Simulation summary

RPBE on rescaled r2SCAN geometries predicts that an unsupported (110) film with a thickness of 3.11 nm, made of copper dialuminide (I4/mcm, tetragonal) (atomic layers: 29, termination: Al on both faces, as-cut spacing to next Al layer: 1.35 Å, adsorbate: ordered F on top face, coverage: 4.9 atoms/nm²) (remark: not checked against measurements) has a surface binding energy per adsorbed F atom with respect to ½ F₂ (negative if favourable, not ZPE-corrected) of -4.35 eV.
PBEsol on rescaled r2SCAN geometries gives an unsupported (0001) film with a thickness of 0.65 nm, made of osmium (P6₃/mmc, hexagonal) (slab of 3 atomic layers, ordered F adlayer (7.7 atoms/nm²) on the top surface) (remark: not checked against measurements) a surface binding energy per adsorbed F atom with respect to ½ F₂ (negative if favourable, not ZPE-corrected) of -2.90 eV.